DFT results

SrMg₂CrN₄ [No. 31], P at the N position (site 1 of 3), on 1 of 16 sublattice sites | HSE06 hybrid DFT | computed largest eigenvalue gap in the neighborhood of the Fermi level 2.356 eV | computed energy gap between occupied and unoccupied states 2.356 eV
K3ReC4N4O2 [P-1] | HSE06 hybrid DFT | computed largest eigenvalue gap in the neighborhood of the Fermi level 4.040 eV | computed energy gap between occupied and unoccupied states 4.040 eV
Sr₂CuGe₂ [No. 12], (010) slab, thickness t = 8.7 Å | DFT-LDA | electron work function 3.10 eV
KNaZn3O4 [Cm], neutral O vacancy (next to 1 Na and 3 Zn), 27-atom cell, from the pure elements | SevenNet-0+D3(BJ) (machine-learned potential) | energy of formation 4.05 eV
AgCuAl₂Te₄ [No. 121], (100) slab, thickness t = 12.1 Å | PBEsol+D3(BJ) (remark: doubtful: it includes the strain energy of another functional's geometry) | surface energy per unit area 1.16 J m⁻²
Pt₅NiGeSi₂ [No. 119], (100) slab, thickness t = 5.8 Å | vdW-DF2 (remark: doubtful: the cell's symmetry or starting geometry may have kept it from a lower structure) | D(E) averaged from about 0.2 eV below to about 0.2 eV above EF 0.411 states/eV per atom
Cu₂ZnSiO₄ [No. 12], (010) slab, thickness t = 7.0 Å | HSE06 hybrid DFT | surface energy per unit area 0.67 J m⁻²
tetragonal silicon disulfide [No. 122], Au at the Si position, on 1 of 8 sublattice sites | DFT (PBEsol) | computed largest eigenvalue gap in the neighborhood of the Fermi level 1.893 eV | computed energy gap between occupied and unoccupied states 0.000 eV